Compound & Case & Functional & Remark & Result \\
\hline
ZrF$_{3}$-OZr(OH)$_{3}$ (ZrO$_{2}$ cluster model) + F⁻ at TS1 of aqueous Zr-O bond cleavage & 3 further explicit waters, etchant at 1 mol/L, a path on which the metal first binds the new group; at this point: Zr-F forms & ωB97M-V/SMD//B3LYP-D4 & - & Zr(central)–O(leaving) Wiberg index 0.52; central Zr atomic charge (IAO) 1.90 e; IAO charge q(O) of the leaving atom -0.82 e; Wiberg bond index of the forming Zr–F bond 0.04 \\
amorphous Al2O3 with 7.2 F per nm² & inhibitor layer of (dimethylamino)trimethylsilane (bound by SiMe3(NMe2) → SiMe3(NMe2)*), 1.11 nm² cell & ωB97M-V//r2SCAN+rVV10 & r2SCAN+rVV10 missed its lab check on layers' densities and losses; one more molecule would fit; one patch of a glass that a learned potential made; the slab has a lower form & full-layer coverage, until sites run out or further molecules gain over 0.5 eV less than the first 0.9 molecules per nm² \\
gas-phase dissociative electron attachment e⁻ + Si(CH2SiMe3)Cl3 → SiCl3 + CH2SiMe3⁻ & - & B2GP-PLYP-D3(BJ)//ωB97X-D3(BJ) & not checked against measurements & thermochemical threshold E$_{th}$(0 K) 3.25 eV \\
interstitial O in amorphous In-Ga-Zn oxide (In:Ga:Zn = 10:1:1) & Fermi level at the conduction band minimum, against ½O2 & HSE06 (relaxed in HSE06) & a learned potential made the glass; not checked against measurements, and a related check on crystals missed & σ of the defect formation energy E^f over all sampled sites for q = 0 0.18 eV; σ of the defect formation energy E^f over all sampled sites for q = -1 0.35 eV; σ of the defect formation energy E^f over all sampled sites for q = -2 0.36 eV \\
dissociation of adsorbed PO into adsorbed O and adsorbed P on the Si-terminated (111) surface of C54 TiSi$_{2}$ & - & rev-vdW-DF2 & not checked against measurements & reaction energy for separately adsorbed reactants and products -0.96 eV \\
reactant complex of the gas-phase ligand exchange Cu(acac)2 + BH3 → CuH(acac) + BH2OC(CH3)(CHC(CH3)(O)) & doublet; acac: acetylacetonate & PW6B95-D3(BJ)//ωB97X-D3(BJ) & not checked against measurements & H$_{rel}$ (298 K, separated reactants as zero) -79.2 kJ mol⁻¹ \\
Fe on Pd(100) in pseudomorphic registry & - & r2SCAN+rVV10 & this method missed its lab check on wetting; the slab's magnetism may be an artefact & energy change per atom on transferring metal from its unstrained bulk to monolayer 1 (negative when it wets) 0.16 eV; ΔE$_{f}$ (ML 2) per atom vs. unstrained bulk metal 0.00 eV; ΔE$_{f}$ (ML 3) per atom vs. unstrained bulk metal -0.04 eV; change in surface energy on adding the first monolayer, relative to the bulk metal 0.33 J/m^2; first-layer binding energy per atom with respect to isolated gas-phase atoms (positive if bound) 4.73 eV; subsurface burial energy of the first monolayer, per atom (negative if burial is favored) -0.82 eV \\
ligand exchange in water ([Zn(CH$_{2}$N$_{5}$)(H$_{2}$O)$_{5}$]⁺ + CH$_{2}$N$_{5}$⁻ ⇄ [Zn(CH$_{2}$N$_{5}$)$_{2}$(H$_{2}$O)$_{4}$] + H$_{2}$O) & ligand, in any protonation state: 5-aminotetrazolate & ωB97M-V/SMD//B3LYP-D4 with no outer waters & this method missed its lab check; the method's mean absolute error on like measurements is 8.1 log units & log K for binding at 25 °C 4.6; standard reaction free energy ΔG° at 25 °C -26.2 kJ mol⁻¹ \\
Si-I & ($\mathrm{S_{Si}}$–$\mathrm{Sn_{Si}}$) defect complex, net spin 1 μB at charge +1 and 0 μB at charge 0 & DD-r2SCAN + one-dimensional multiphonon theory with HSE06 coupling & from an extrapolated curve; other routes probably dominate; such values missed their lab check badly, and real capture can be far faster & electron capture cross-section σ$_{n}$ at 300 K via direct multiphonon emission, defect charge q = +1 before capture 1.8e-17 cm² \\
gaseous Zr(NH2)2(NMe2) & name: diamido(dimethylamido)zirconium & binary-encounter-Bethe (BEB) theory on Hartree-Fock orbitals with an ωB97M-V threshold & not checked against measurements; Hartree-Fock's electronic state may differ from DFT's & maximum total EI cross section 18.2 Å²; peak position of the electron-impact ionization cross section 73 eV \\
Ni at the Ru(0001)/β-Si$_{3}$N$_{4}$(0001) coincidence interface & one solute atom per 1.58 nm², matched at 25:3 surface cells, rotated by 30°, Si3N4 strained by 2.6% and 2.6% & r²SCAN & not checked against measurements; an idealized interface, with no sites tried inside the Si3N4; includes a transfer of charge that parted faces wouldn't have & ΔE$_{seg}$^s, bulk Ru substitutional site → Si$_{3}$N$_{4}$ fracture surface (negative if segregation is favored) -0.03 eV \\
an isolated pair of neutral Si and Pb atoms & lowest electronic state found, classical scattering by the repulsive part of the potential, by centre-of-mass energy & scalar-relativistic PBE0 & not checked against measurements & transport cross section at 100 eV 4.22 Å²; transport cross section at 300 eV 2.61 Å²; transport cross section at 1000 eV 1.39 Å²; transport cross section at 3000 eV 0.697 Å² \\